Computed values

According to r2SCAN+D4, gallium mononitride (space group P-6m2) has an E_form of 0.29 eV per atom. When GaN (P63mc) is measured, the formation enthalpy is -37.7 kcal/mol (N2 equilibrium pressure).